Relaxed structures from a DFT study of the etch step *PtCl3 + *Cl → PtCl4(g) (the Pt is an adatom, and takes Cl from the terrace) on Pt(111) with 0.9 Cl per nm² on its terrace

They can include metastable forms and reference structures, such as a clean host or a free molecule. Learned potentials proposed many of the starting structures, and made any amorphous part.

A molecule (4 Cl and 1 Pt atoms, net moment 2 μB), relaxed in r2SCAN+rVV10:
5
pbc="F F F"
Pt -0.001 -0.001 -0.001
Cl -0.71 1.795 -1.121
Cl 1.583 -0.334 -1.539
Cl -1.582 0.334 1.539
Cl 0.711 -1.795 1.121
